Computed values

1. Rb2AgCoCl6 (P-3m1), (10-10) surface, 5.9 Å film: DFT (PBEsol) surface energy γ 0.1 J/m^2
2. LaMnSbO6(11-20) surface (P312, no. 149), 5.1 Å film: r2SCAN meta-GGA electron affinity χ 5.0 eV